{"formula": "bond cleavage in H2O* yielding OH* and H* on the (0001) facet of Ru after preadsorption of 1.9 C5H4Et per nm²", "case": "cell cross-section 1.59 nm^2", "xc": "rev-vdW-DF2", "remark": "this method missed its lab check on clean surfaces' barriers; any barrier to entering the layer is left out", "saddle-point energy with respect to the gaseous reactant [eV]": 0.12}
{"formula": "one Pd atom on free-standing monolayer 1H-MoS2 with Re in place of one Mo", "xc": "r2SCAN+rVV10", "remark": "this method missed its lab check", "E_bind at the most favourable binding site, free-atom reference, positive when bound [eV]": 2.67, "relative energy of the permeation transition state (reference: isolated atom) [eV]": 2.04, "relative energy of the deepest site (zero: Pd atom in its bulk) [eV]": 1.77, "transition-state energy for passing through the sheet, relative to bulk Pd [eV]": 6.48, "energy at the global minimum site vs. adatom on the pristine sheet [eV]": -0.02, "ETS for penetration vs. adatom on the pristine sheet [eV]": 4.69}
{"formula": "gaseous IrO3", "case": "name: iridium trioxide", "xc": "binary-encounter-Bethe (BEB) theory on Hartree-Fock orbitals with an ωB97M-V threshold", "remark": "not checked against measurements; its ionization threshold is unsure; Hartree-Fock's electronic state may differ from DFT's", "Maxwellian-averaged ionization rate coefficient at an electron temperature of 2 eV [m³/s]": 6.2e-17, "Maxwellian-averaged ionization rate coefficient at an electron temperature of 3 eV [m³/s]": 7e-16, "Maxwellian-averaged ionization rate coefficient at an electron temperature of 5 eV [m³/s]": 6e-15, "Maxwellian-averaged ionization rate coefficient at an electron temperature of 10 eV [m³/s]": 4e-14}
{"formula": "freestanding Hf0.5Zr0.5O2 membrane with (110) faces and 8 cation layers, derived from the tetragonal P42/nmc polymorph", "case": "indexing cell 3.6 × 3.6 × 5.2 Å, alternate-plane Hf/Zr order, substitution per face: 2 × (2 F for one O) per 26 Å²", "xc": "PBEsol on r2SCAN+rVV10 geometries", "remark": "not checked against measurements; it may have no barrier to the lower form; only metastable", "surface energy σ (mean of both faces, relative to the crystal and free HF and H2O at 0 K) [J m⁻²]": -1.29, "excess energy over the bulk monoclinic (P21/c) polymorph and free HF and H2O molecules at 0 K [meV per cation]": -158.4, "E(products) − E(reactants) per O replaced by 2 F when the clean slab reacts with HF and liberates H2O [eV]": -2.474, "absolute vacuum-level difference between the two surfaces [eV]": 0.07}
{"formula": "inward migration of atomic nitrogen at the (110) surface of molybdenum", "case": "1.8 nitrogen atoms nm⁻², surface to subsurface (depth ≤ 2.15 Å), most stable site in each region", "xc": "rev-vdW-DF2 + harmonic transition-state theory", "log₁₀ rate constant (s⁻¹) at 200 °C": -8.2, "log₁₀ rate constant (s⁻¹) at 300 °C": -4.5, "log₁₀ rate constant (s⁻¹) at 400 °C": -1.9}
{"formula": "gas-phase reaction Ru(CH2CHCH2)2(cod) → Ru(CH2CHCH2)(cod) + CH2CHCH2", "case": "cod: 1,5-cyclooctadiene", "xc": "optB88-vdW//PBE0-D3(BJ)", "remark": "not checked against measurements", "enthalpy change for the reaction at 298 K [kJ mol⁻¹]": 245.5}
{"formula": "amorphous InGaZnO4 of low density (5.53 g/cm³)", "case": "O atom (bonded to 1 In, 1 Ga and 1 Zn; 3.84 Å from the defect) at interstitial H (charge -1; as a hydroxyl; nearest metals In at 2.5 Å, In at 2.7 Å, Ga at 2.9 Å, In at 3.0 Å and Ga at 3.0 Å)", "xc": "HSE06 on r2SCAN geometries", "remark": "such values missed their lab check; a learned potential made the glass; it may ionize in a larger cell; metals trap two of the electrons, and in HSE06 such forms are almost never as stable as charge +1", "¹⁷O C_Q [MHz]": 5.24}
{"formula": "amorphous In-Ga-Zn oxide (In:Ga:Zn = 10:1:1)", "case": "In atom (bonded to 6 O; 3.12 Å from the defect) at interstitial H (charge -1; as a hydroxyl; nearest metals In at 2.6 Å, Ga at 2.6 Å, Ga at 2.8 Å, In at 2.8 Å and In at 3.1 Å)", "xc": "HSE06 on r2SCAN geometries", "remark": "such values missed their lab check, which had only other elements; a learned potential made the glass; it may ionize in a larger cell; metals trap two of the electrons, and in HSE06 such forms are almost never as stable as charge +1; includes a lasting rearrangement of the glass", "¹¹⁵In NMR quadrupolar coupling parameter C_Q [MHz]": 139}
{"formula": "gas-phase formation of Al(CH3O)F2 and HF from AlF3 and CH3OH by protonolysis", "xc": "collision-limit rate theory on r2SCAN-D4//ωB97X-D3(BJ)", "remark": "the same calculation in ωB97M-V missed its lab check on rates; no saddle was found, and the real rate may be far lower; the pair may be trapped as a complex", "upper limit to log₁₀ k at 100 °C (high-pressure limit, k in cm³ molecule⁻¹ s⁻¹)": -15.1, "upper limit to log₁₀ k at 200 °C (high-pressure limit, k in cm³ molecule⁻¹ s⁻¹)": -13.8, "upper limit to log₁₀ k at 300 °C (high-pressure limit, k in cm³ molecule⁻¹ s⁻¹)": -13.0, "upper limit to log₁₀ k at 400 °C (high-pressure limit, k in cm³ molecule⁻¹ s⁻¹)": -12.4}
{"formula": "hydroxylated (101) surface of α-cristobalite SiO2, 4.9 OH nm⁻², all single silanols", "case": "reaction O-SiMe2(NMe2)* + H → O-SiMe(NMe2)(CH2)* + H2 (hydrogen abstraction by a radical; following O-H* + SiMe2(NMe2)2 → O-SiMe2(NMe2)* + HNMe2; the grafted Si is bonded to one O of the surface), periodic surface cell, 1.63 nm²", "xc": "transition-state theory on HSE06-D3(BJ)//r2SCAN+rVV10", "remark": "not checked against measurements", "log₁₀ of the rate of crossing the barrier from the gas, per free site, in s⁻¹, at p = 1 Torr and T = 100 °C": 1.5, "log₁₀ of the rate of crossing the barrier from the gas, per free site, in s⁻¹, at p = 1 Torr and T = 200 °C": 2.3, "log₁₀ of the rate of crossing the barrier from the gas, per free site, in s⁻¹, at p = 1 Torr and T = 300 °C": 2.9, "log₁₀ of the rate of crossing the barrier from the gas, per free site, in s⁻¹, at p = 1 Torr and T = 400 °C": 3.3}
{"formula": "O-adsorbed IrSi(011) (Si termination, axis order b < a < c)", "case": "cell cross-section 1.57 nm^2", "xc": "optB88-vdW//rev-vdW-DF2", "remark": "not checked against measurements; the surface itself rearranges; at best metastable in rev-vdW-DF2; may be far too high, as forms that rebuild the surface were set aside", "average formation energy per adsorbate at a coverage of 12.7 nm⁻², relative to gas-phase O2 [eV]": -2.48, "average formation energy per adsorbate at a coverage of 13.3 nm⁻², relative to gas-phase O2 [eV]": -2.49, "average formation energy per adsorbate at a coverage of 15.3 nm⁻², relative to gas-phase O2 [eV]": -2.06}
{"formula": "Si–Si bond scission by aqueous OH⁻ in SiH2(OH)-Si(GeH3)3 (SiGe cluster model)", "case": "3 extra explicit H2O, [etchant] = 1 M, associative pathway", "xc": "B3LYP-D4/C-PCM", "remark": "this method missed its lab check", "free energy difference at 25 °C between the two points that fix the ωB97M-V barrier (upper minus lower) [kJ mol⁻¹]": 64.1}
{"formula": "substitutional Si at a site 1.2 Å below the Cu(110) surface", "xc": "rev-vdW-DF2", "remark": "this method missed its lab check on pure metals", "formation energy of substitutional Si on the Cu site (referenced to the elemental solids) [eV]": -0.34, "solute segregation energy (zero at the corresponding site 3.7 Å deep, negative where this site is more stable) [eV]": -0.13}
{"formula": "isolated Cu⁰–Rh⁰ atom pair", "case": "head-on approach along the lowest potential curve found, at the stated c.m. energy", "xc": "scalar-relativistic Hartree-Fock", "remark": "not checked against measurements", "turning-point distance for a collision energy of 1 eV [Å]": 2.073, "turning-point distance for a collision energy of 3 eV [Å]": 1.872, "turning-point distance for a collision energy of 10 eV [Å]": 1.601, "turning-point distance for a collision energy of 30 eV [Å]": 1.331, "turning-point distance for a collision energy of 100 eV [Å]": 1.057, "turning-point distance for a collision energy of 300 eV [Å]": 0.823}
{"formula": "H-adsorbed Al(100) (θ = 9.4 H/nm², initially adsorbate-free surface)", "case": "removal of one surface atom as Al(g), 1.27 nm^2 surface supercell", "xc": "rev-vdW-DF2//r2SCAN+rVV10", "remark": "not checked against measurements; an upper bound", "E_rem, lowest value among the sites found, any ligands sourced from the surface [eV]": 3.92}
{"formula": "an extra K atom in amorphous Ga2O3", "case": "charge +1, Fermi level at mid-gap, mean over cells' lowest sites", "xc": "DFT-r2SCAN", "remark": "not checked against measurements; a learned potential made the glass", "formation energy with μ_K = E(bulk K) [eV]": -3.13, "solution energy with a gas-phase K atom as reference [eV]": -3.97}